Compound  Space group  Case  Functional  Remark  Result
δ-Al₃Pd₂  -  -  PBEsol  -  electronic DOS in a window of about ±0.2 eV centered on the Fermi energy 0.231 states/eV per atom
Al₂B₆N₅P₃  P3m1  +1% axial strain in the [11̄00] direction  GFN1-xTB (tight binding)  -  atomic volume 10 Å³ per atom
Pb₄SrSe₄S  Immm  -  HSE06  -  computed bandgap 1.4 eV
ZrSnO₃  P4mm  -  PBEsol  without LO-TO splitting  highest Γ-point phonon frequency 579 cm⁻¹
Ti₃TaC₂Si₂  Pmm2  -  PET-OMat-S (machine-learned potential)  -  atomic volume 14 Å³ per atom
InAg₄Au  Cmmm  -  PET-OMat-S (machine-learned potential)  -  E_f -0.1 eV/atom
hexagonal La₂O₃  P3̄m1  sheared by +2.4% between the [0001] and [11̄00] axes  TASK  doubtful  hole effective mass (harmonic mean over directions) 2.076 m0
CdAuLa₂Si₂  P6̄m2  -  r2SCAN  -  volumetric mass density 7.328 g/cm3; average nearest-neighbor distance ⟨dNN⟩ 2.786 Å; unit-cell edge length a 4.405 Å; c 8.677 Å; average of the 3 shortest interatomic distances from the Cd site 2.543 Å
Ni₄Pd₄Fe  C2/m  biaxial ε∥ = -2%, (100) plane  HSE06  -  electronic DOS in a window of about ±0.2 eV centered on the Fermi energy 0.313 states/eV per atom; near-EF spin polarization -50.94 %; largest local spin magnetic moment μ_spin 3.668 μ_B
Gd₂CN₂O₂  P3̄m1  biaxial ε∥ = +0.75%, (0001) plane  PBEsol  doubtful  electron effective mass m* 6.89 m0
Ti₄GeSe₁₀  P3̄m1  at the lattice parameters of Ti₄SnSe₁₀  r2SCAN+D3(BJ)  -  electronic DOS in a window of about ±0.4 eV centered on the Fermi energy 0.265 states/eV per atom
KLaO2  P63/mmc  -  PBEsol  doubtful  hole effective mass (harmonic mean over directions) 1.720 m0
CaCuBi  P63mc  -  PET-OMat-S (machine-learned potential)  -  lowest optical phonon frequency at Γ (imaginary shown as negative) 65.66 cm⁻¹
C3H9ClSi  P21/m  +1% biaxial strain in the (100) plane  rVV10  -  elastic strain energy 0.126 meV/atom; average in-plane stress (tensile positive) 0.183 GPa
AgSe  I4/m  +1.2% uniaxial strain along [001]  TASK  -  electronic DOS in a window of about ±0.2 eV centered on the Fermi energy 0.320 states/eV per atom
Sn₂Li₂YCa  P3̄m1  -  HSE06  -  electronic DOS in a window of about ±0.2 eV centered on the Fermi energy 0.364 states/eV per atom